{"formula": "the reaction Ti(C2H5)Br3* → TiBr3* + C2H5* on Al-terminated Al3Ti(110)", "xc": "rev-vdW-DF2", "Ti-C bond length in the transition state (breaking bond) [Å]": 3.78, "TS imaginary mode frequency with a frozen slab (absolute value) [cm^-1]": 61, "transition-state net Bader charge of the adsorbate [e]": -1.74, "change in forward activation energy on including zero-point energy [eV]": -0.05}
{"formula": "reaction Ti(Cp)* → Ti* + (Cp)* on Al-terminated γ-TiAl(110)", "xc": "rev-vdW-DF2", "Ti-C bond length in the transition state (breaking bond) [Å]": 3.33, "TS imaginary mode frequency with a frozen slab (absolute value) [cm^-1]": 29, "transition-state net Bader charge of the adsorbate [e]": -0.22, "change in forward activation energy on including zero-point energy [eV]": -0.07}